ferroelectric BaAl<sub>2</sub>O<sub>4</sub>, (10-11) surface plane, outermost layer O, subsurface 2 O, from the bulk band edges
functional: HSE
electron affinity: 1.09 eV

CaAl<sub>2</sub>SiO<sub>6</sub> in Cc, monoclinic, point defect V<sub>Si</sub>
functional: r2SCAN with HSE06 band edges
remark: further charges may be stable
(+2/+1) double donor level above the valence band: 0.59 eV
(+2/+1) double donor level below the conduction band: 6.05 eV
(+1/0) donor level above the valence band: 1.78 eV
(+1/0) donor level below the conduction band: 4.86 eV
(0/−1) acceptor level above the valence band: 2.24 eV
(0/−1) acceptor level below the conduction band: 4.40 eV

Hf<sub>7</sub>ZrO<sub>16</sub> in P-1, triclinic, point defect V<sub>O</sub>, 2i position, fractional coordinates 0.24, 0.95, 0.36
functional: r2SCAN with HSE06 band edges
remark: further charges may be stable
number of unpaired electrons in the +2 charge state: 0.00
number of unpaired electrons in the +1 charge state: 1
number of unpaired electrons in the 0 charge state: 0.00

hexagonal La<sub>2</sub>O<sub>3</sub>, diffusion of interstitial boron, q=+3
functional: RPA+ on r2SCAN's orbitals
remark: The lowest form's or the saddle's largest moves, in the smaller cell and then in HSE06, add up to over 0.8 Å, so HSE06's value is less sure; this method missed its lab check
E<sub>m</sub> in the (0 0 1) plane: 1.24 eV

SnB4O7 in Pmn21, N on O's site, site 4b at 0.22 0.87 0.27, in the growth that favours it most
functional: r2SCAN with HSE06 band edges
remark: further charges may be stable
defect formation energy ΔH<sub>D</sub>,q (q = 0, E<sub>F</sub> = E<sub>V</sub>): 1.80 eV
defect formation energy ΔH<sub>D</sub>,q (q = -1, E<sub>F</sub> = E<sub>V</sub>): 2.93 eV

Ba<sub>3</sub>Bi<sub>2</sub>(PO<sub>4</sub>)<sub>4</sub> in C2/c, monoclinic, point defect Bi<sub>Ba</sub>, at (0, 0.05, 0.25) on a 4e lattice site
functional: r2SCAN with HSE06 band edges
(+1/0) donor level above the valence band: 3.83 eV
(+1/0) donor level below the conduction band: 1.70 eV

Y<sub>2</sub>(CN<sub>2</sub>)<sub>3</sub> in R-3c, rhombohedral, point defect P<sub>N</sub>
functional: r2SCAN with HSE06 band edges
remark: further charges may be stable
number of unpaired electrons in the +4 charge state: 0.00
number of unpaired electrons in the +2 charge state: 0.00
number of unpaired electrons in the +1 charge state: 1
number of unpaired electrons in the 0 charge state: 0.00
number of unpaired electrons in the -2 charge state: 0.00
number of unpaired electrons in the -4 charge state: 0.00

La<sub>3</sub>Ni<sub>3</sub>Si<sub>7</sub> in Amm2, orthorhombic, (001) surface plane, outermost layer Ni, subsurface 2 Si and, on the other side, outermost layer La, subsurface Si and Si
functional: r²SCAN
mean surface energy γ: 1.50 J m-2
average of the principal surface stresses (mean of both faces, tension positive): 0.8 N/m